Q: What does r2SCAN give for an O atom (bonded to 1 In, 1 Ga and 2 Zn; 2.71 Å from the defect) at an O vacancy holding one H (charge +1; as H on metal; the missing O was bonded to 2 In and 2 Zn; nearest metals In at 2.0 Å, Zn at 2.2 Å, Zn at 2.2 Å, In at 2.6 Å and Zn at 3.2 Å) in amorphous InGaZnO4 (remark: such values missed their lab check; a learned potential made the glass)?
A: The electric quadrupole coupling constant C_Q of the O-17 nucleus is -2.55 MHz and the η (EFG) is 0.64.

Task: estimate the LAK on r²SCAN geometries result for an O atom (bonded to 4 In; 2.81 Å from the defect) at an O vacancy (charge +2; the missing O was bonded to 3 In and 1 Zn; nearest metals In at 2.4 Å, In at 2.5 Å, In at 2.6 Å, Zn at 2.8 Å and In at 3.5 Å) in amorphous mixed oxide of indium, gallium and zinc in the atomic proportions 3:1:2 (remark: such values missed their lab check; a learned potential made the glass).
Answer: electric quadrupole coupling constant C_Q of the O-17 nucleus 2.70 MHz

Task: estimate the LAK on r²SCAN geometries result for an O atom (bonded to 1 In and 2 Ga; 3.39 Å from the defect) at interstitial H (charge +1; as a hydroxyl; nearest metals In at 2.4 Å, Ga at 2.5 Å, Ga at 2.6 Å, Ga at 2.8 Å and Ga at 3.0 Å) in amorphous In-Ga-Zn oxide (In:Ga:Zn = 1:4:1) (remark: such values missed their lab check; a learned potential made the glass).
Answer: electric quadrupole coupling constant C_Q of the O-17 nucleus 6.01 MHz

Q: What does LAK on r²SCAN geometries give for an O atom (bonded to 1 In and 2 Ga; 3.77 Å from the defect) at interstitial H (charge +1; as a hydroxyl; nearest metals In at 2.6 Å, In at 2.7 Å, In at 2.8 Å, Ga at 2.8 Å and In at 3.0 Å) in amorphous mixed oxide of indium, gallium and zinc in the atomic proportions 3:1:1 (remark: such values missed their lab check; a learned potential made the glass)?
A: The electric quadrupole coupling constant C_Q of the O-17 nucleus is 4.35 MHz.

Task: estimate the LAK on r²SCAN geometries result for an O atom (bonded to 3 Ga at 1.82 to 1.91 Å) in amorphous In-Ga-Zn oxide (In:Ga:Zn = 2:2:1) (defect-free, quenched sample 5) (remark: such values missed their lab check; a learned potential made the glass; the sign means little, as η is near 1).
Answer: electric quadrupole coupling constant C_Q of the O-17 nucleus -2.40 MHz

Task: estimate the LAK on r²SCAN geometries result for an O atom (bonded to 1 Ga and 2 Zn; 2.89 Å from the defect) at an O vacancy holding one H (charge -1; as H on metal; the missing O was bonded to 1 Ga and 3 Zn; nearest metals Ga at 1.8 Å, Zn at 1.9 Å, Zn at 2.2 Å, Zn at 2.6 Å and Zn at 3.3 Å) in amorphous mixed oxide of indium, gallium and zinc in the atomic proportions 1:3:6 (remark: such values missed their lab check; a learned potential made the glass; metals trap two of the electrons, and in HSE06 such forms are almost never as stable as charge +1).
Answer: electric quadrupole coupling constant C_Q of the O-17 nucleus 5.29 MHz

Task: estimate the HSE06 on r²SCAN geometries result for an O atom (bonded to 2 In and 1 Ga; 2.56 Å from the defect) at an O vacancy holding one H (charge +1; as H on metal; the missing O was bonded to 3 In; nearest metals In at 2.0 Å, In at 2.3 Å, In at 2.4 Å, In at 3.1 Å and In at 3.6 Å) in amorphous mixed oxide of indium, gallium and zinc in the atomic proportions 10:1:1 (remark: such values missed their lab check; a learned potential made the glass).
Answer: electric quadrupole coupling constant C_Q of the O-17 nucleus 3.92 MHz

Task: estimate the LAK on r²SCAN geometries result for an O atom (bonded to 3 Ga; 3.60 Å from the defect) at an O vacancy (charge 0; the missing O was bonded to 3 Ga; nearest metals Ga at 1.3 Å, Ga at 1.8 Å, Ga at 1.9 Å, Ga at 3.2 Å and Ga at 3.4 Å) in amorphous Ga2O3 (remark: such values missed their lab check; a learned potential made the glass; includes a lasting rearrangement of the glass).
Answer: electric quadrupole coupling constant C_Q of the O-17 nucleus 5.50 MHz

Q: What does HSE06 on r²SCAN geometries give for an O atom (bonded to 3 In and 1 Zn; 2.69 Å from the defect) at interstitial H (charge -1; as H on metal; nearest metals Zn at 1.7 Å, Zn at 1.7 Å, In at 2.5 Å, Ga at 3.0 Å and Zn at 3.2 Å) in amorphous mixed oxide of indium, gallium and zinc in the atomic proportions 2:1:1 (remark: such values missed their lab check; a learned potential made the glass; usually not the lowest form at this charge)?
A: The electric quadrupole coupling constant C_Q of the O-17 nucleus is 1.15 MHz.

Q: What does HSE06 on r²SCAN geometries give for an O atom (bonded to 2 Ga and 1 Zn at 1.83 to 2.01 Å) in amorphous mixed oxide of indium, gallium and zinc in the atomic proportions 1:3:2 (no defects, quench #4) (remark: such values missed their lab check; a learned potential made the glass)?
A: The electric quadrupole coupling constant C_Q of the O-17 nucleus is 3.75 MHz.

Q: What does LAK on r²SCAN geometries give for an O atom (bonded to 4 In at 2.06 to 2.27 Å) in amorphous mixed oxide of indium, gallium and zinc in the atomic proportions 4:1:1 (no defects, quench #2) (remark: such values missed their lab check; a learned potential made the glass)?
A: The electric quadrupole coupling constant C_Q of the O-17 nucleus is -1.74 MHz.

Task: estimate the r2SCAN result for an O atom (bonded to 2 In and 1 Ga; 3.17 Å from the defect) at an O vacancy (charge 0; the missing O was bonded to 3 In and 1 Ga; nearest metals Ga at 1.8 Å, In at 1.8 Å, In at 2.2 Å, In at 2.5 Å and Ga at 3.3 Å) in amorphous In-Ga oxide (In:Ga = 1:1) (remark: such values missed their lab check; a learned potential made the glass).
Answer: electric quadrupole coupling constant C_Q of the O-17 nucleus 5.43 MHz and η (EFG) 0.36